First-principles data

We ran transition-state theory on HSE06-D3(BJ)//r²SCAN+rVV10 on the reaction Si2H6(g) → SiH3* + SiH3* (dissociative adsorption) at the two atoms of one dimer (bare Si and bare Si) on otherwise H-covered Si0.5Ge0.5(001)-2×1 (2.46 nm² cell) (remark: r2SCAN+rVV10 missed its lab check on barriers; one random arrangement of the alloy) and found that its log10 of the rate constant in s⁻¹ from the adsorbed state at 800 °C is 10.2 and its log10 of the rate constant in s⁻¹ from the adsorbed state at 1000 °C is 10.5. We ran transition-state theory on ωB97M-V//r²SCAN+rVV10 with a CCSD(T) cluster correction on the reaction O-H* + SiH4 → O-SiH3* + H2 (first ligand exchange) on amorphous SiO₂ with 4.1 OH groups per square nanometer (1.45 nm² cell) (remark: r2SCAN+rVV10 missed its lab check on barriers; one patch of a glass that a learned potential made) and found that its log10 of the rate constant in s⁻¹ from the adsorbed state at 300 °C is -4.1 and its log10 of the rate constant in s⁻¹ from the adsorbed state at 400 °C is -1.9. When the reaction N2H4 → NHNH2* + H* (dissociative adsorption) on bare Rh(111) (0.99 nm² cell) is calculated with transition-state theory on RPBE//r²SCAN+rVV10 (remark: r2SCAN+rVV10 missed its lab check on barriers; its electronic state is in doubt; r2SCAN+rVV10's magnetism here may be an artefact), the log10 of the rate constant in s⁻¹ from the adsorbed state at 100 °C is 3.8, the log10 of the rate constant in s⁻¹ from the adsorbed state at 200 °C is 5.7, the log10 of the rate constant in s⁻¹ from the adsorbed state at 300 °C is 7.0 and the log10 of the rate constant in s⁻¹ from the adsorbed state at 400 °C is 7.9. We ran transition-state theory on HSE06-D3(BJ)//r²SCAN+rVV10 on the reaction H* + H* → H2(g) (recombinative desorption) at the two atoms of one dimer (Si-H and Si-H) on otherwise adsorbate-free Si(001) 2×1 surface with one Sn atom in the subsurface directly under the adsorption site (2.36 nm² cell) (remark: r2SCAN+rVV10 missed its lab check on barriers) and found that its log10 of k in 1/s for the activated step at a temperature of 400 °C is -4.3, its log10 of k in 1/s for the activated step at a temperature of 600 °C is -0.2, its log10 of k in 1/s for the activated step at a temperature of 800 °C is 2.4 and its log10 of k in 1/s for the activated step at a temperature of 1000 °C is 4.1.